Task: estimate the PBEsol result for MgCdZnO3 (P1) (P1 order with 69% unlike pairs).
Answer: electron effective mass 0.17 m_e

Task: estimate the GFN1-xTB (tight binding) result for h-boron nitride (P63/mmc) (under biaxial strain of -4.5% in the (0001) plane).
Answer: electron effective mass 0.69 m_e

Q: What does PBE give for SnMgSeTe (P3m1) (with the lattice vectors of PbMgSeTe)?
A: The electron effective mass is 0.38 m_e.

Task: estimate the r2SCAN result for cubic perovskite rubidium triiodoplumbate (with the lattice vectors of CsPbI3).
Answer: electron effective mass 0.18 m_e

Q: What does rev-vdW-DF2 give for metatelluric acid (P212121) (with the lattice vectors of H2SeO4)?
A: The electron effective mass is 0.59 m_e.

Q: What does LAK give for La4Y2O9 (C2/m) (+3% biaxial strain in (001), no Poisson relaxation)?
A: The electron effective mass is 1.23 m_e.

Q: What does LDA give for magnesium metagermanate (R-3) (with the lattice vectors of MgSiO3)?
A: The electron effective mass is 0.40 m_e.

Task: estimate the PBEsol result for AlScInN3 (C2/c) (C2 ordering, 71% unlike pairs).
Answer: electron effective mass 0.62 m_e

Q: What does LDA give for Ti2Si3C5 (P3m1) (under uniaxial strain of +0.5% in the [0001] direction) (remark: doubtful)?
A: The electron effective mass is 0.92 m_e.

Q: What does r2SCAN give for Hf3SnO8 (Amm2)?
A: The electron effective mass is 0.55 m_e.

Q: What does PBE+U give for Ba3SnTi2O9 (Amm2)?
A: The electron effective mass is 0.89 m_e.

Q: What does PBEsol give for macedonite (lead(II) titanate) (remark: doubtful)?
A: The electron effective mass is 0.81 m_e.

Q: What does PBEsol give for In2GaAlS6 (P-6m2) (under 0.5 GPa)?
A: The electron effective mass is 0.09 m_e.

Task: estimate the r2SCAN result for γ-HMnO2 (P21/c) (at 16 GPa).
Answer: electron effective mass 1.43 m_e

Q: What does PBEsol give for SnGa4Se7 (Pc) (+1% axial strain along [001] at fixed cross-section)?
A: The electron effective mass is 0.25 m_e.

Q: What does r2SCAN+D3(BJ) give for Bi2Sb2S3Se3 (R3m)?
A: The electron effective mass is 0.21 m_e.

Q: What does PBE+D3(BJ) give for KSr2AsBr2 (P-6m2)?
A: The electron effective mass is 0.24 m_e.

Q: What does PBEsol give for Hf3Si3N8 (C2)?
A: The electron effective mass is 0.62 m_e.

Q: What does r2SCAN give for TaNbV2O10 (Pm)?
A: The electron effective mass is 0.83 m_e.

Task: estimate the r2SCAN result for SnPI (Cm).
Answer: electron effective mass 0.21 m_e

Task: estimate the PBEsol+D3 result for CaCdBr4 (C2/m).
Answer: electron effective mass 0.33 m_e

Q: What does RPBE give for zinc-blende aluminium arsenide (under biaxial strain of +0.8% in the (110) plane) (remark: doubtful)?
A: The electron effective mass is 0.10 m_e.
In the lab, unstrained AlAs (F-43m) shows an electron mass of 0.71 m_e (low temperature).

Task: estimate the PBEsol result for an isolated sheet of WSeTe (under an in-plane biaxial strain of +2%).
Answer: electron effective mass 0.33 m_e

Task: estimate the PBEsol result for MgZn3Se4 (Cm).
Answer: electron effective mass 0.11 m_e

Q: What does PBEsol give for beta-trisilicon tetranitride (under biaxial strain of -0.5% in the (10-10) plane)?
A: The electron effective mass is 0.50 m_e.
In experiments on Si3N4 (amorphous), the electron mass is 0.5 m_e (film, approximate value).

Task: estimate the PBEsol result for Li8HfO6 (R-3) (under 2.5 GPa) (remark: doubtful).
Answer: electron effective mass 1.49 m_e

Task: estimate the PBEsol result for gallium sesquiselenide (P6122) (under 3 GPa).
Answer: electron effective mass 0.36 m_e

Task: estimate the GFN1-xTB (tight binding) result for MoW3S8 (Imm2) (-3% biaxial strain in (010), no Poisson relaxation) (remark: doubtful).
Answer: electron effective mass 0.84 m_e

Task: estimate the r2SCAN result for In2Ga2SeTe3 (Fmm2) (under biaxial strain of +1.5% in the (100) plane).
Answer: electron effective mass 0.20 m_e

Task: estimate the PBEsol result for zinc-blende GaP (F-43m).
Answer: electron effective mass 0.31 m_e
When GaP (F-43m) is measured, the electron mass is 0.35 m_e (298 K).

Task: estimate the LAK result for Li3BiTe3 (R3c).
Answer: electron effective mass 0.42 m_e

Task: estimate the r2SCAN result for scandium orthoniobate (Cmmm).
Answer: electron effective mass 0.87 m_e